{"formula": "B4 zinc(II) oxide", "case": "fluorine–vacancy complex (F_O–V_Zn), charge 0, spin 1/2, about C1 symmetry, nucleus: Zn with 4 O at 1.94 to 2.00 Å, 2.0 Å from the atom with the most spin, the lower in isotropic coupling's size of 2 such", "xc": "PBEsol on HSE06 geometries", "remark": "the isotropic part lacks core polarization", "⁶⁷Zn Fermi contact parameter a [MHz]": -13.1, "⁶⁷Zn dipolar hyperfine coupling T (A∥ = a_iso + 2T) [MHz]": -1.68}
{"formula": "greenockite (cadmium sulphide)", "case": "tungsten-on-cadmium substitution (W_Cd)", "xc": "r²SCAN+rVV10 with HSE06 band edges", "remark": "spin-orbit coupling matters here, and is left out; less sure for a partly filled d or f shell; a charge may not be stable; an unsure finite-size correction", "(+3/+2) level relative to the valence band maximum [eV]": 0.21, "(+3/+2) level's depth below the conduction band minimum [eV]": 2.02}
{"formula": "clean Mo(211)", "case": "recoil ejection of Mo from the surface, kick along the outward normal to the Mo atom, which has 8 Mo-Mo bonds to the surface and is outermost, 0.97 nm² cell at 0 K", "xc": "RPBE on r²SCAN geometries", "remark": "the same calculation in r2SCAN missed its lab check on differences between elements' cohesive energies", "ΔE for removal of neutral Mo to infinity (all atoms frozen) [eV]": 6.62}
{"formula": "two-atom system of uncharged Rb and Ru in free space", "case": "lowest-energy spin-unrestricted solution found", "xc": "scalar-relativistic r²SCAN", "remark": "spin-contaminated, so the true ground state's may differ", "N↑ − N↓ at 0.35 Å separation": 1}
{"formula": "methylated a-SiO2 slab modeling SiOCH, bearing 2.8 Si-CH3 groups and 1.4 OH groups per nm²", "case": "tricarbonyl(trimethylenemethane)ruthenium adsorbed on a full inhibitor layer of 1,3-dimethylimidazol-2-ylidene (bound by IMe + H* → C5H9N2*; 0.7 per nm²), lateral cell area: 1.45 nm²", "xc": "ωB97M-V//r²SCAN+rVV10", "remark": "not checked against measurements; one patch of a glass that a learned potential made; the slab may have a lower form", "molecular E_ads, negative for exothermic adsorption [eV]": -0.59}
{"formula": "Ag adatom on free-standing graphene with a divacancy having 4 edge C atoms substituted by O", "xc": "r²SCAN+rVV10", "remark": "not checked against measurements", "penetration barrier through the sheet from the landing site [eV]": 1.82}
{"formula": "gas-phase dissociative electron attachment e⁻ + HfMe4 → HfMe3 + CH3⁻", "xc": "r²SCAN-D4//ωB97X-D3(BJ)", "remark": "not checked against measurements", "minimum energy thermochemically required for the reaction at 0 K [eV]": 3.44}
{"formula": "fluorinated (-111) surface of monoclinic HfO2 with 18.3 F atoms per nm²", "case": "reaction Hf* + 4 F* + 2 CH3CN(g) → Hf vacancy + HfF4(CH3CN)2(g) at a top Hf atom (originally bonded to already come out onto the surface, 6.3 Å from its site, and has 6 F), with surface reconstruction, 1.31 nm² surface cell", "xc": "rev-vdW-DF2//r²SCAN+rVV10", "remark": "not checked against measurements; the surface has many rebuilt forms, and lower ones may exist; the surface is metastable, as it has a lower form", "energy of the overall reaction per atom removed [eV]": 1.07}
{"formula": "diamond cubic silicon", "sg": "Fd-3m, no. 227", "case": "zinc–vacancy complex (Zn_Si–V_Si), net spin moment: 0 μB for charge 0, 1 μB for charge -1", "xc": "r2SCAN", "remark": "it has rearranged away from the named sites; such energies were too low in their lab check", "vertical emission energy for radiative capture of an electron by the defect in charge state 0 [eV]": 0.24, "E_abs for electron photoemission to the conduction band from q = -1 (vertical) [eV]": 0.28, "vertical emission energy for radiative capture of a hole by the defect in charge state -1 [eV]": 0.49, "vertical valence-band-to-defect transition energy, initial charge 0 [eV]": 0.53}
{"formula": "4H-silicon carbide", "sg": "P63mc, no. 186", "case": "oxygen–oxygen complex (O_C–O_i), 4H host, h site of the C sublattice, +1 charge state, spin-1/2, near-Cs symmetry", "xc": "DD-PBE0 on HSE06 geometries", "remark": "this charge is never the stable one", "total spin population on the C atoms [electrons]": 0.21, "total spin population on the O atoms [electrons]": 0.11, "total spin population on the Si atoms [electrons]": 0.67}
{"formula": "gas-phase dissociation InMe(nBu) → InMe + nBu", "xc": "PBE0-D3(BJ)//ωB97X-D3(BJ)", "remark": "not checked against measurements", "bond dissociation energy (BDE) at 0 K [eV]": 0.92}
{"formula": "slab model of the monoclinic ZrO2 (011) surface (P21/c, free-standing, 8 cation layers)", "case": "uncapped, lattice free to relax in plane, pre-relaxation areas", "xc": "r²SCAN+rVV10", "remark": "not checked against measurements", "average bond length of 2-fold coordinated surface O [Å]": 1.98, "average Bader charge of 2-fold coordinated surface O [e]": -1.21, "average bond length of 3-fold coordinated surface O [Å]": 2.14, "average Bader charge of 3-fold coordinated surface O [e]": -1.33}
{"formula": "gaseous Rh(acac)⁻", "case": "doublet, anion of: (acetylacetonato)rhodium", "xc": "ωB97X-D3(BJ)", "remark": "a ground state's spin is unsure", "centre-to-ligand Rh–O distance [Å]": 2.170, "O–Rh–O interatomic angle [degrees]": 92}
{"formula": "gas-phase reaction B(SiH3)Cl2 → B(SiH3)Cl + Cl", "xc": "a collision-limit estimate on PBE0-D3(BJ)", "remark": "not checked against measurements", "log10 of the upper-bound first-order rate constant (s⁻¹) in the high-pressure limit at 200 °C": -37.2, "log10 of the upper-bound first-order rate constant (s⁻¹) in the high-pressure limit at 300 °C": -27.8, "log10 of the upper-bound first-order rate constant (s⁻¹) in the high-pressure limit at 400 °C": -21.2}
{"formula": "the gas-phase dissociation MoO2ClI → MoO2I + Cl", "xc": "PBE0-D3(BJ)//ωB97X-D3(BJ)", "remark": "not checked against measurements", "bond dissociation energy (BDE) at 0 K [eV]": 4.22}
{"formula": "gas-phase reaction NiMe2(tmeda) → NiMe2 + tmeda", "case": "tmeda: tetramethylethylenediamine", "xc": "ωB97M(2)//PBE0-D3(BJ)", "remark": "not checked against measurements; far from the other functionals; a ground state's spin is unsure", "bond dissociation enthalpy at 298 K [kJ/mol]": 286.8}
{"formula": "CCHC(O)CHC* → CCHCO* + CHC* on Rh(211)", "xc": "optB88-vdW//rev-vdW-DF2", "remark": "the same calculation in rev-vdW-DF2 missed its lab check", "forward activation barrier from the adsorbed reactant [eV]": 0.62}
{"formula": "bare Ru(0001)", "case": "reaction MoCl5 → MoCl4* + Cl* at a full inhibitor layer of acetylacetone (enol) (bound by Hacac → C5H7O2* + ½ H2; 2.5 per nm²), 1.57 nm² cell, gas at 10 Pa", "xc": "transition-state theory on rev-vdW-DF2//r²SCAN+rVV10", "remark": "not checked against measurements; from a constrained structure, not a true saddle; its electronic state is in doubt; the adsorbed precursor is ionized, so this holds only at about one per cell; the inhibitors move aside, over an unknown barrier; the rate leaves out the wait in a deeper state, so may be far too fast; the top may be a constrained point on the way into the layer; with estimated vibrations", "Arrhenius activation energy E_a with the adsorbed state as initial state, T = 400 °C [eV]": 0.75, "base-10 logarithm of the unimolecular rate constant from the adsorbed state in s⁻¹ at 400 °C": 6.8}
{"formula": "reactant complex (RC) for MoOCl4 + Si(OCH3)(OSiH3)3 → MoO(OSi(OSiH3)3)Cl3 + CH3Cl in the gas phase", "case": "singlet; second reactant: a molecular model of a methoxy group; surface modeled: silica", "xc": "PW6B95-D3(BJ)//ωB97X-D3(BJ)", "remark": "not checked against measurements", "enthalpy relative to the separated reactants at 298 K [kJ/mol]": -68.6}
{"formula": "first intermediate in the aqueous cleavage of the Si-N bond of Si(CH3)(OH)2-NHSiH3 (a cluster model of SiCN) by HF with H3O⁺", "case": "3 further explicit waters, etchant at 1 mol/L, its parts already together, associative path; at this point: adduct", "xc": "ωB97M-V/SMD//B3LYP-D4", "WBI of the Si–N bond to the leaving group": 0.39, "IAO-derived charge of the silicon center [e]": 1.79, "IAO charge q(N) of the leaving atom [e]": -0.94, "Wiberg bond index of the newly formed Si–F bond": 0.48}
{"formula": "two-atom system of uncharged Xe and Ir in free space", "case": "lowest electronic state found, relative to the separated-atom limit", "xc": "scalar-relativistic r²SCAN", "remark": "not checked against measurements", "pair interaction energy at an interatomic distance of 0.4 Å [eV]": 8804.8, "pair interaction energy at an interatomic distance of 0.45 Å [eV]": 6128.2, "pair interaction energy at an interatomic distance of 0.5 Å [eV]": 4420.5, "pair interaction energy at an interatomic distance of 0.6 Å [eV]": 2465.5, "pair interaction energy at an interatomic distance of 0.7 Å [eV]": 1424.6, "pair interaction energy at an interatomic distance of 0.8 Å [eV]": 850.1}
{"formula": "aqueous conversion of [Hf(C2O4)2(H2O)4] (square antiprismatic, singlet, ligand bound by 4 carboxyl O) to [Hf(C2O4)2(H2O)3] (capped trigonal prismatic, singlet, ligand bound by 4 carboxyl O)", "case": "balanced by liquid water; ligand, in any protonation state: oxalate", "xc": "LC-ωPBE-D3(BJ)/SMD//B3LYP-D4 with no outer waters", "remark": "not checked against measurements", "ΔG°(25 °C) [kJ/mol]": 2.1}
{"formula": "InCp adsorbed on fluorinated bixbyite In2O3(111), with 10.1 F per nm²", "case": "molecular adsorption, coverage 0.56 nm⁻²", "xc": "RPBE-D3//r²SCAN+rVV10", "remark": "not checked against measurements; one of several forms of this termination; a bond of the surface opens", "adsorbate binding energy E_b (more negative = stronger binding) [eV]": -1.12}
{"formula": "aqueous-phase ligand exchange between [VO(OH)3] and C2H5NO2 yielding [VO2(C2H4NO2)(H2O)] + H2O", "case": "ligand, in any protonation state: glycinate", "xc": "ωB97M-V/C-PCM//B3LYP-D4 with no outer waters", "remark": "not checked against measurements, and ωB97M-V/SMD's mean absolute error on binding constants is 8.1 log units", "logarithmic equilibrium constant log K at 25 °C": 2.1}